First-principles data

- an O vacancy in amorphous In-Ga-Zn oxide (In:Ga:Zn = 1:1:4), 156-atom sample no. 3, Fermi level at the conduction band minimum, against ½O2: HSE06 (relaxed in HSE06) (remark: a learned potential made the glass; not checked against measurements) formation energy at the most stable site in charge state +2 2.46 eV, formation energy at the most stable site in charge state 0 2.38 eV
- H interstitial in amorphous In-Ga-Zn-O (In:Ga:Zn = 1:1:2), model 7 (162 atoms/cell), Fermi level at EC, reservoir ½H2: HSE06 (relaxed in HSE06) (remark: a learned potential made the glass; not checked against measurements; corrected for the glass's own relaxation) formation energy at the most stable site in charge state +1 -0.93 eV
- interstitial H in amorphous Ga2O3, 180-atom sample no. 3, Fermi level at the conduction band minimum, against ½H2: HSE06 (remark: a learned potential made the glass; not checked against measurements) formation energy at the most stable site in charge state +1 -0.21 eV, E_form at the most stable site (q = -1, hydride only for q = -1) 0.36 eV
- interstitial H in amorphous In-Ga-Zn oxide (In:Ga:Zn = 1:2:1), 171-atom sample no. 1, Fermi level at the conduction band minimum, against ½H2: HSE06 (relaxed in HSE06) (remark: a learned potential made the glass; not checked against measurements) formation energy at the most stable site in charge state +1 -0.80 eV, E_form at the most stable site (q = -1, hydride only for q = -1) 0.40 eV
- H interstitial in amorphous In-Ga-O (In:Ga = 1:1), model 7 (180 atoms/cell), Fermi level at EC, reservoir ½H2: HSE06 (remark: a learned potential made the glass; not checked against measurements; includes a lasting rearrangement of the glass) minimum E_form over sites (q = -1, hydroxyl next to 2 trapped electrons) -0.09 eV
- an O vacancy in amorphous InGaZnO4 of low density (4.75 g/cm³), 168-atom sample no. 8, Fermi level at the conduction band minimum, against ½O2: HISS (remark: a learned potential made the glass; not checked against measurements) formation energy at the most stable site in charge state 0 2.78 eV
- interstitial H in amorphous In-Ga oxide (In:Ga = 1:2), 180-atom sample no. 3, Fermi level at the conduction band minimum, against ½H2: HSE06 (remark: a learned potential made the glass; not checked against measurements) formation energy at the most stable site in charge state +1 -0.74 eV, E_form at the most stable site (q = -1, hydride only for q = -1) 0.70 eV, minimum E_form over sites (q = -1, hydroxyl next to 2 trapped electrons) 0.40 eV
- vacant O site in amorphous In2O3, model 6 (180 atoms/cell), Fermi level at EC, reservoir ½O2: r²SCAN (remark: a learned potential made the glass; not checked against measurements; the neutral vacancy may ionise in a larger cell) formation energy at the most stable site in charge state 0 2.64 eV
- oxygen vacancy (V_O) in amorphous indium zinc oxide with In:Zn = 1:5, model 6 (150 atoms/cell), Fermi level at EC, reservoir ½O2: HISS (remark: a learned potential made the glass; not checked against measurements; corrected for the glass's own relaxation) formation energy at the most stable site in charge state +2 2.88 eV, formation energy at the most stable site in charge state 0 2.76 eV
- H interstitial in amorphous Ga-Zn-O (Ga:Zn = 5:1), model 7 (174 atoms/cell), Fermi level at EC, reservoir ½H2: HISS (remark: a learned potential made the glass; not checked against measurements; includes a lasting rearrangement of the glass) minimum E_form over sites (q = -1, hydroxyl next to 2 trapped electrons) -0.09 eV
- H interstitial in amorphous In-Ga-Zn-O (In:Ga:Zn = 2:2:1), model 8 (168 atoms/cell), Fermi level at EC, reservoir ½H2: HSE06 (relaxed in HSE06) (remark: a learned potential made the glass; not checked against measurements) formation energy at the most stable site in charge state +1 -0.86 eV, E_form at the most stable site (q = -1, hydride only for q = -1) 0.63 eV, minimum E_form over sites (q = -1, hydroxyl next to 2 trapped electrons) 0.27 eV
- an O vacancy in amorphous In-Ga-Zn oxide (In:Ga:Zn = 2:1:2), 161-atom sample no. 4, Fermi level at the conduction band minimum, against ½O2: r²SCAN (remark: a learned potential made the glass; not checked against measurements) formation energy at the most stable site in charge state 0 2.50 eV
- oxygen vacancy (V_O) in amorphous gallium zinc oxide with Ga:Zn = 1:1, averaged over samples, EF at the CBM, relative to ½O2: DD-PBE0 (remark: a learned potential made the glass; not checked against measurements) formation energy at the most stable site in charge state +2 4.17 eV, formation energy at the most stable site in charge state 0 3.00 eV
- interstitial H in amorphous In-Ga-Zn oxide (In:Ga:Zn = 1:4:1), 174-atom sample no. 1, Fermi level at the conduction band minimum, against ½H2: HSE06 (remark: a learned potential made the glass; not checked against measurements; includes a lasting rearrangement of the glass) minimum E_form over sites (q = -1, hydroxyl next to 2 trapped electrons) 0.01 eV
- H interstitial in amorphous In-Zn-O (In:Zn = 1:1), model 5 (162 atoms/cell), Fermi level at EC, reservoir ½H2: DD-PBE0 (remark: a learned potential made the glass; not checked against measurements) formation energy at the most stable site in charge state +1 -1.22 eV, E_form at the most stable site (q = -1, hydride only for q = -1) 0.41 eV, minimum E_form over sites (q = -1, hydroxyl next to 2 trapped electrons) 0.10 eV
- an O vacancy in amorphous In-Zn oxide (In:Zn = 1:3), 153-atom sample no. 3, Fermi level at the conduction band minimum, against ½O2: HISS (remark: a learned potential made the glass; not checked against measurements) formation energy at the most stable site in charge state +2 2.45 eV, formation energy at the most stable site in charge state 0 2.71 eV